First-principles data

- TaN [P-62m], Br migration by the interstitial mechanism, at rest Br takes a site of N and pushes that atom out, in the slowest direction, within the (001) plane: r²SCAN+rVV10 + harmonic transition-state theory on rescaled r²SCAN geometries and vibrations (remark: not checked against measurements; the small cell strains the interstitial, raising its energy; the small cell strains the saddle, raising its energy; one saddle of the network is mostly a move of host atoms, with an assumed prefactor; a lower path may have been missed; most of the impurity would be trapped at vacancies, so a measured diffusivity would be lower) log₁₀ D (D in m²/s) at 100 °C -72.4, log₁₀ D (D in m²/s) at 400 °C -42.7, log₁₀ D (D in m²/s) at 800 °C -28.9, activation energy for diffusion from the Arrhenius slope at 400 °C 4.93 eV, base-10 logarithm of the Arrhenius prefactor for diffusion in m²/s at 400 °C -5.8
- hexagonal Zr (zirconium) [P6_3/mmc, No. 194], B diffusing interstitially, in the fastest direction, within the (001) plane: r²SCAN + harmonic transition-state theory (remark: this method missed its lab check on diffusivities) log₁₀ D (D in m²/s) at 100 °C -26.4, log₁₀ D (D in m²/s) at 400 °C -17.1, log₁₀ D (D in m²/s) at 800 °C -12.8, activation energy for diffusion from the Arrhenius slope at 400 °C 1.54 eV, base-10 logarithm of the Arrhenius prefactor for diffusion in m²/s at 400 °C -5.6
- hexagonal NbB2 (niobium diboride) [P6/mmm, No. 191], Cl diffusing interstitially, in the slowest direction, within the (001) plane: r²SCAN+rVV10 + harmonic transition-state theory on rescaled r²SCAN geometries and vibrations (remark: not checked against measurements; the real crystal is probably full of vacancies, unlike this ideal one; the small cell strains the interstitial, raising its energy; the small cell strains the saddle, raising its energy; most of the impurity would be trapped at vacancies, so a measured diffusivity would be lower) log₁₀ D (D in m²/s) at 100 °C -17.2, log₁₀ D (D in m²/s) at 400 °C -12.6, log₁₀ D (D in m²/s) at 800 °C -10.5, activation energy for diffusion from the Arrhenius slope at 400 °C 0.76 eV, base-10 logarithm of the Arrhenius prefactor for diffusion in m²/s at 400 °C -6.9
- cubic Nb (niobium metal) [Im-3m, No. 229], B diffusing interstitially: PBEsol + harmonic transition-state theory on rescaled r²SCAN geometries and vibrations (remark: the same calculation in r2SCAN missed its lab check on diffusivities) log₁₀ D (D in m²/s) at 100 °C -18.5, log₁₀ D (D in m²/s) at 400 °C -13.2, log₁₀ D (D in m²/s) at 800 °C -10.7, activation energy for diffusion from the Arrhenius slope at 400 °C 0.88 eV, base-10 logarithm of the Arrhenius prefactor for diffusion in m²/s at 400 °C -6.6
- single O atom inserted into amorphous W4N, mean over cells, no tunneling: r²SCAN + harmonic transition-state theory (remark: not checked against measurements; a site's energy may be too low, if the glass itself settled; a most stable site has a host atom moved to another place, and a lower one may have been missed; the glass itself settled at a site, which makes this unsure; a cell of the glass isn't fully settled; the settled glass's own saddles weren't calculated, which makes the barrier unsure; the search's rougher settings may have chosen the wrong site or path; for H in metallic glasses such barriers are mostly above the measured ones; a learned potential made the glass; may be off by several orders of magnitude) log₁₀(D/m² s⁻¹) at 25 °C -44.9, log₁₀(D/m² s⁻¹) at 100 °C -37.2, log₁₀(D/m² s⁻¹) at 400 °C -23.6
- hexagonal VSi2 (vanadium disilicide) [P6_222, No. 180], S diffusing interstitially, on the way S takes a site of Si and pushes that atom out, in the slowest direction, along [001]: RPBE + harmonic transition-state theory on rescaled r²SCAN geometries and vibrations (remark: not checked against measurements; an unconverged hop may be higher; most of the impurity would be trapped at vacancies, so a measured diffusivity would be lower; reaching this path from the most stable site may cost more) log₁₀ D (D in m²/s) at 100 °C -14.2, log₁₀ D (D in m²/s) at 400 °C -10.6, log₁₀ D (D in m²/s) at 800 °C -9.0, activation energy for diffusion from the Arrhenius slope at 400 °C 0.59 eV, base-10 logarithm of the Arrhenius prefactor for diffusion in m²/s at 400 °C -6.2
- orthorhombic MoN (molybdenum mononitride) [Pnma, No. 62], B diffusing interstitially, at rest B takes a site of N and pushes that atom out, in the fastest direction, along [001]: r²SCAN + harmonic transition-state theory (remark: not checked against measurements; most of the impurity would be trapped at vacancies, so a measured diffusivity would be lower) log₁₀ D (D in m²/s) at 100 °C -22.4, log₁₀ D (D in m²/s) at 400 °C -15.2, log₁₀ D (D in m²/s) at 800 °C -11.9, activation energy for diffusion from the Arrhenius slope at 400 °C 1.19 eV, base-10 logarithm of the Arrhenius prefactor for diffusion in m²/s at 400 °C -6.2
- hexagonal NbSi2 (niobium disilicide) [P6_222, No. 180], C diffusing interstitially, in the fastest direction, within the (001) plane: PBEsol + harmonic transition-state theory on rescaled r²SCAN geometries and vibrations (remark: not checked against measurements) log₁₀ D (D in m²/s) at 100 °C -19.2, log₁₀ D (D in m²/s) at 400 °C -13.5, log₁₀ D (D in m²/s) at 800 °C -10.8, activation energy for diffusion from the Arrhenius slope at 400 °C 0.95 eV, base-10 logarithm of the Arrhenius prefactor for diffusion in m²/s at 400 °C -6.3
- TiAl3 [I4/mmm], Ar migration by the interstitial mechanism, at rest Ar takes a site of Al and pushes that atom out, in the slowest direction, along [001]: RPBE + harmonic transition-state theory on rescaled r²SCAN geometries and vibrations (remark: not checked against measurements; the lowest interstitial has a host atom off its site, which may take a high barrier to reach; in the undisturbed crystal it would dissolve less, bind to vacancies much more strongly and perhaps move faster; one saddle of the network is mostly a move of host atoms, with an assumed prefactor; most of the impurity would be trapped at vacancies, so a measured diffusivity would be lower; reaching this path from the most stable site may cost more) log₁₀ D (D in m²/s) at 100 °C -30.4, log₁₀ D (D in m²/s) at 400 °C -20.0, log₁₀ D (D in m²/s) at 800 °C -15.1, activation energy for diffusion from the Arrhenius slope at 400 °C 1.74 eV, base-10 logarithm of the Arrhenius prefactor for diffusion in m²/s at 400 °C -7.0
- hexagonal Re (rhenium) [P6_3/mmc, No. 194], F diffusing interstitially, in the fastest direction, along [001]: r²SCAN+rVV10 + harmonic transition-state theory on rescaled r²SCAN geometries and vibrations (remark: not checked against measurements; most of the impurity would be trapped at vacancies, so a measured diffusivity would be lower; reaching this path from the most stable site may cost more) log₁₀ D (D in m²/s) at 100 °C -19.3, log₁₀ D (D in m²/s) at 400 °C -13.7, log₁₀ D (D in m²/s) at 800 °C -11.1, activation energy for diffusion from the Arrhenius slope at 400 °C 0.93 eV, base-10 logarithm of the Arrhenius prefactor for diffusion in m²/s at 400 °C -6.7
- cubic V (vanadium) [Im-3m, No. 229], Cl diffusing interstitially: RPBE + harmonic transition-state theory on rescaled r²SCAN geometries and vibrations (remark: not checked against measurements; run without spin, though r2SCAN would give the crystal moments) log₁₀ D (D in m²/s) at 100 °C -15.8, log₁₀ D (D in m²/s) at 400 °C -11.8, log₁₀ D (D in m²/s) at 800 °C -9.9, activation energy for diffusion from the Arrhenius slope at 400 °C 0.67 eV, base-10 logarithm of the Arrhenius prefactor for diffusion in m²/s at 400 °C -6.8
- cubic OsAl [Pm-3m, No. 221], Br diffusing interstitially: PBEsol + harmonic transition-state theory on rescaled r²SCAN geometries and vibrations (remark: not checked against measurements; the small cell strains the interstitial, raising its energy; the small cell strains the saddle, raising its energy; most of the impurity would be trapped at vacancies, so a measured diffusivity would be lower) log₁₀ D (D in m²/s) at 100 °C -20.4, log₁₀ D (D in m²/s) at 400 °C -14.2, log₁₀ D (D in m²/s) at 800 °C -11.3, activation energy for diffusion from the Arrhenius slope at 400 °C 1.03 eV, base-10 logarithm of the Arrhenius prefactor for diffusion in m²/s at 400 °C -6.4